Calculated properties

DFT (LDA) gives the neutral point defect V$_\text{Ru}$ in hexagonal Ta$_{2}$RuAl$_{3}$ (P6$_{3}$/mmc, hexagonal) (36-atom simulation cell, with respect to the elemental phases) (remark: doubtful: it includes the strain energy of another functional's geometry) a formation enthalpy of 2.61 eV.